* dissociation of adsorbed HBr into adsorbed Br and H on the Si-terminated (112) surface of tetragonal WSi2 precovered with 6.4 Br per nm², 1.24 nm² cell: harmonic transition-state theory on r²SCAN+rVV10//rev-vdW-DF2 (remark: the same calculation in rev-vdW-DF2 missed its lab check on clean surfaces' barriers; the layer has a lower arrangement that the search missed; the surface itself rearranges) log10 γ (reaction probability per gas-phase collision with the surface, no blocking by the layer, 300 °C) -4.0
* reaction Ir(C2H4)2(Cp)* → Ir(cyclo[CCHCHCHCH])(C2H4)2* + H* on Ir(111) precovered with 5.0 O per nm², 1.61 nm² cell: harmonic transition-state theory on rev-vdW-DF2 (remark: this method missed its lab check on clean surfaces' barriers; the barrier may be too low, as DFT didn't follow the whole path; any barrier to entering the layer is left out; no saddle, as the path falls straight to the products; may be too fast, as any rise to the separated fragments isn't counted) log10 γ (reaction probability per gas-phase collision with the surface, no blocking by the layer, 300 °C) 0.0
* H2O* → OH* + H* on Cp-precovered Ru(0001) (1.9 Cp/nm²), 1.59 nm² cell: harmonic transition-state theory on r²SCAN+rVV10//rev-vdW-DF2 (remark: the same calculation in rev-vdW-DF2 missed its lab check on clean surfaces' barriers; any barrier to entering the layer is left out) log10 γ (reaction probability per gas-phase collision with the surface, no blocking by the layer, 300 °C) -1.9
* reaction MoO2(acac)2* → MoO2(acac)* + acac* on Mo(110) precovered with 14.3 Zn per nm², 1.75 nm² cell, acac: acetylacetonate: harmonic transition-state theory on RPBE//rev-vdW-DF2 (remark: DFT didn't follow the whole path; may be too fast, as any rise to the separated fragments isn't counted) log10 of the reactive uptake coefficient per gas-surface collision at T = 300 °C -17.7
* reaction SiH3N(CH3)2* → N(CH3)2* + SiH3* on Ni/Si-terminated NiSi(111) precovered with 1.9 (EtCp) per nm², 1.54 nm² cell: harmonic transition-state theory on RPBE//rev-vdW-DF2 (remark: any barrier to entering the layer is left out; may be too fast, as any rise to the separated fragments isn't counted) log10 γ (reaction probability per gas-phase collision with the surface, no blocking by the layer, 300 °C) -13.6
* the reaction RhCl(PF3)2* → Rh(PF3)2* + Cl* on Rh(111) precovered with 6.4 CH3 per nm², 1.57 nm² cell: harmonic transition-state theory on r²SCAN+rVV10//rev-vdW-DF2 (remark: the same calculation in rev-vdW-DF2 missed its lab check on clean surfaces' barriers; the saddle has no imaginary mode on a rigid slab; any barrier to entering the layer is left out; the slab's lower magnetic state isn't used; may be too fast, as any rise to the separated fragments isn't counted) log10 γ (reaction probability per gas-phase collision with the surface, no blocking by the layer, 300 °C) 0.0
* SiH2I2* → SiH2I* + I* on Co/Si-terminated CoSi(100) with 2.6 acac per nm², 1.56 nm² cell, acac: acetylacetonate: harmonic transition-state theory on rev-vdW-DF2 (remark: this method missed its lab check on clean surfaces' barriers) log10 γ (reaction probability per gas-phase collision with the surface, no blocking by the layer, 300 °C) 0.0
* SiH2I2(ads) → SiHI2(ads) + H(ads) on MoSi2(112) (tetragonal, Si termination, F precoverage 14.5 nm⁻²), 1.24 nm² cell: harmonic transition-state theory on RPBE//rev-vdW-DF2 (remark: the layer has a lower arrangement that the search missed; the surface itself rearranges; the layer rearranges into a higher form than its reference, and a lower one may exist; may include a further rebuilding of the surface) log10 γ (reaction probability per gas-phase collision with the surface, no blocking by the layer, 300 °C) -25.1
* reaction Sc(MeCp)3* → Sc(cyclo[C(CH2)CHCHCHCH])(MeCp)2* + H* on Al/Sc-terminated Al3Sc(111) precovered with 2.5 CH3CH(CH2)CH3 per nm², 2.03 nm² cell: harmonic transition-state theory on rev-vdW-DF2 (remark: this method missed its lab check on clean surfaces' barriers; the surface itself rearranges; the layer rearranges into a higher form than its reference, and a lower one may exist; any barrier to entering the layer is left out; may be too fast, as any rise to the separated fragments isn't counted) log10 γ (reaction probability per gas-phase collision with the surface, no blocking by the layer, 300 °C) -3.0
* reaction Ni(iPr-dad)2* → Ni(iPr-dad)* + iPr-dad* on Al/Ni-terminated NiAl(110) precovered with 0.6 iPr-dad per nm², 1.64 nm² cell, iPr-dad: 1,4-diisopropyl-1,4-diazabutadiene: harmonic transition-state theory on optB88-vdW//rev-vdW-DF2 (remark: the same calculation in rev-vdW-DF2 missed its lab check on clean surfaces' barriers; the path may rise further; any barrier to entering the layer is left out; only an estimate, as no saddle converged; may be too fast, as any rise to the separated fragments isn't counted) log10 γ (reaction probability per gas-phase collision with the surface, no blocking by the layer, 300 °C) -5.0